Computed values

r2SCAN+rVV10 run on Ca6TeS4 [#63] finished: DOS at the Fermi level (SOC included) = 0.30 per eV per atom
r2SCAN+rVV10 run on PuSb [P4/mmm] finished: DOS at the Fermi level (SOC included) = 1.97 per eV per atom
r2SCAN+rVV10 run on Fr5Sb2Br12 [#12] finished: DOS at the Fermi level (SOC included) = 0.35 per eV per atom
r2SCAN+rVV10 run on RbInBiH [R3m] finished: DOS at the Fermi level (SOC included) = 0.003 per eV per atom
r2SCAN+rVV10 run on Sr5Bi2Sb2 [#64] finished: DOS at the Fermi level (SOC included) = 0.16 per eV per atom
DFT (r2SCAN) run on C15 PuNi2 finished: DOS at the Fermi level (SOC included) = 0.66 per eV per atom
r2SCAN+rVV10 run on IrBr2Cl2 [#10] finished: DOS at the Fermi level (SOC included) = 0.41 per eV per atom
r2SCAN+rVV10 run on PbSn2Po3 [#71] finished: DOS at the Fermi level (SOC included) = 0.012 per eV per atom
r2SCAN+rVV10 run on SnBi2Po4 [#166] finished: DOS at the Fermi level (SOC included) = 0.09 per eV per atom